First-principles data

[PBEsol+SOC] Co2FePtNi2 (P4mm): near-Fermi-level density of states (DOS, window half-width ≈ 0.2 eV) = 1.233 states/eV per atom, highest spin moment of any atom = 2.656 Bohr magnetons, maximum absolute local orbital moment = 0.093 Bohr magnetons
[r2SCAN-L] Nb3Al2Mo4 (P-3m1): near-Fermi-level density of states (DOS, window half-width ≈ 0.2 eV) = 0.648 states/eV per atom
[r²SCAN] CuMoF6 (R-3): near-Fermi-level density of states (DOS, window half-width ≈ 0.2 eV) = 0.533 states/eV per atom, degree of spin polarisation around E_F = 100 %, highest spin moment of any atom = 1.391 Bohr magnetons
[HSE06] Ti3Mo4 (I4/mmm), at 2.5 GPa: near-Fermi-level density of states (DOS, window half-width ≈ 0.2 eV) = 0.738 states/eV per atom
[WC] HfNiGe2 (Pmn21), +1.5% biaxial strain in the (100) plane: near-Fermi-level density of states (DOS, window half-width ≈ 0.2 eV) = 0.420 states/eV per atom
[MS-PBEl] BaSc2SnO6 (P4/mmm), at the lattice parameters of BaAl2SnO6: near-Fermi-level density of states (DOS, window half-width ≈ 0.2 eV) = 0.305 states/eV per atom
[optB88-vdW] Nb5In2Sn (I4/mmm): near-Fermi-level density of states (DOS, window half-width ≈ 0.2 eV) = 0.541 states/eV per atom
[HSE06] V3Hf4Ga (Pmmm): near-Fermi-level density of states (DOS, window half-width ≈ 0.2 eV) = 0.338 states/eV per atom, degree of spin polarisation around E_F = -81.22 %, highest spin moment of any atom = 2.423 Bohr magnetons
[LDA (VWN)] niobium (Nb): near-Fermi-level density of states (DOS, window half-width ≈ 0.2 eV) = 1.573 states/eV per atom, mean Fermi velocity ⟨v_F⟩ = 5.469 10⁵ m/s
[r²SCAN] CrZnO2 (R-3m): near-Fermi-level density of states (DOS, window half-width ≈ 0.2 eV) = 0.351 states/eV per atom, mean Fermi velocity ⟨v_F⟩ = 3.184 10⁵ m/s, degree of spin polarisation around E_F = 50.70 %, highest spin moment of any atom = 2.792 Bohr magnetons
[PBEsol] CoCuAl (Imma): near-Fermi-level density of states (DOS, window half-width ≈ 0.2 eV) = 1.087 states/eV per atom, degree of spin polarisation around E_F = -60.23 %
[vdW-DF-cx] InB3P4 (P3m1): near-Fermi-level density of states (DOS, window half-width ≈ 0.2 eV) = 0.173 states/eV per atom
[revTPSS] ordered AlZrTe0.5Se0.5 (P4mm): near-Fermi-level density of states (DOS, window half-width ≈ 0.2 eV) = 0.685 states/eV per atom
[PBEsol] Mg3CuN (Pm-3m): near-Fermi-level density of states (DOS, window half-width ≈ 0.2 eV) = 0.285 states/eV per atom, shear modulus (VRH average) = 51.83 GPa, VRH Young's modulus = 128.4 GPa, stiffness matrix element C11 = 149.7 GPa, stiffness matrix element C12 = 47.83 GPa, stiffness matrix element C44 = 52.43 GPa
[r²SCAN] TiBi (P63/mmc), started as NiAs type: near-Fermi-level density of states (DOS, window half-width ≈ 0.2 eV) = 0.902 states/eV per atom, mean Fermi velocity ⟨v_F⟩ = 2.336 10⁵ m/s, total energy with respect to the CsCl structure type = -266.9 meV/atom
[AM05] Ti4AlSiC2 (P-6m2): near-Fermi-level density of states (DOS, window half-width ≈ 0.2 eV) = 0.387 states/eV per atom
[LAK] AlB2-type vanadium diboride: near-Fermi-level density of states (DOS, window half-width ≈ 0.2 eV) = 0.391 states/eV per atom, mean Fermi velocity ⟨v_F⟩ = 5.040 10⁵ m/s
[r²SCAN] Sr2LaWO6 (C2/m), +0.5% equibiaxial strain in (001): near-Fermi-level density of states (DOS, window half-width ≈ 0.2 eV) = 0.443 states/eV per atom, strain energy = 0.302 meV/atom, average in-plane stress (σ_xx + σ_yy)/2 (tensile > 0) = 0.763 GPa
[LAK] WRuCo (P63/mmc): near-Fermi-level density of states (DOS, window half-width ≈ 0.2 eV) = 0.498 states/eV per atom
[LAK] AlIrLi2 (I4/mmm) (remark: doubtful): near-Fermi-level density of states (DOS, window half-width ≈ 0.2 eV) = 0.413 states/eV per atom, mean Fermi velocity ⟨v_F⟩ = 6.469 10⁵ m/s
[PBEsol] Nb6CuAsP (P-6), +1.2% equibiaxial strain in (0001): near-Fermi-level density of states (DOS, window half-width ≈ 0.2 eV) = 0.901 states/eV per atom, strain energy = 3.429 meV/atom, average in-plane stress (σ_xx + σ_yy)/2 (tensile > 0) = 2.898 GPa
[MS1] HfAu4 (I4/m): near-Fermi-level density of states (DOS, window half-width ≈ 0.2 eV) = 0.227 states/eV per atom
[optB88-vdW] SrAg4Zn (P-6m2), +3% (0001) biaxial strain, out-of-plane dimension fixed: near-Fermi-level density of states (DOS, window half-width ≈ 0.2 eV) = 0.432 states/eV per atom, strain energy = 14.53 meV/atom, average in-plane stress (σ_xx + σ_yy)/2 (tensile > 0) = 3.296 GPa
[PBEsol+SOC] Mo6NiGa (Pm-3): near-Fermi-level density of states (DOS, window half-width ≈ 0.2 eV) = 0.735 states/eV per atom
[HSE06+D3(BJ)] rock-salt HgO (Fm-3m): near-Fermi-level density of states (DOS, window half-width ≈ 0.2 eV) = 0.263 states/eV per atom, mean Fermi velocity ⟨v_F⟩ = 3.230 10⁵ m/s
[PBEsol] MoWSb3 (Cm), at 2 GPa: near-Fermi-level density of states (DOS, window half-width ≈ 0.2 eV) = 0.457 states/eV per atom
[r²SCAN] CaCuPH (P63mc): near-Fermi-level density of states (DOS, window half-width ≈ 0.2 eV) = 0.398 states/eV per atom
[PBEsol] Sn2C5Si (Pmm2): near-Fermi-level density of states (DOS, window half-width ≈ 0.2 eV) = 0.282 states/eV per atom
[PBEsol] MnAg3 (I4/mmm), at the lattice parameters of MnPd3: near-Fermi-level density of states (DOS, window half-width ≈ 0.2 eV) = 0.570 states/eV per atom, degree of spin polarisation around E_F = -58.20 %, highest spin moment of any atom = 3.915 Bohr magnetons
[HSE06] IrMn3Ag2 (Pm), -3% equibiaxial strain in (001): near-Fermi-level density of states (DOS, window half-width ≈ 0.2 eV) = 0.391 states/eV per atom, degree of spin polarisation around E_F = -16.49 %, highest spin moment of any atom = 4.515 Bohr magnetons
[PBEsol] AuAg4CuSn4 (Pm), +1% equibiaxial strain in (100): near-Fermi-level density of states (DOS, window half-width ≈ 0.2 eV) = 0.317 states/eV per atom, strain energy = 0.740 meV/atom, average in-plane stress (σ_xx + σ_yy)/2 (tensile > 0) = 0.611 GPa
[PBEsol] Hg2ZnS3 (P-3m1): near-Fermi-level density of states (DOS, window half-width ≈ 0.2 eV) = 0.391 states/eV per atom